First-principles data

formula	case	functional	distance from the W atom to its nearest neighbour, O (charge +6) [Å]	distance from the W atom to its nearest neighbour, O (charge +5) [Å]	distance from the W atom to its nearest neighbour, O (charge +4) [Å]	distance from the W atom to its nearest neighbour, O (charge +3) [Å]	distance from the W atom to its nearest neighbour, O (charge +2) [Å]	distance from the W atom to its nearest neighbour, O (charge 0) [Å]
orthorhombic MoO3	W_i center	DD-RSH-CAM	1.82	1.78	1.75	1.75	1.73	1.81